Simulation summary

Task: estimate the r²SCAN+rVV10 result for UNa2Se3 (space group C2/m).
Answer: U 6d PDOS per atom integrated over occupied states 2.4, U 5f PDOS per atom integrated over occupied states 2.9, U 5f-band center vs. EF (occupied states) -1.05 eV, Se 4p PDOS per atom integrated over occupied states 4.7 and Se 4p-band center vs. EF (occupied states) -2.74 eV

Q: What does r²SCAN give for ZnNi3Ca2As4 (space group P-4m2)?
A: The interband ε2 at 3 eV is 10 and the interband ε2 at 5 eV is 9.0.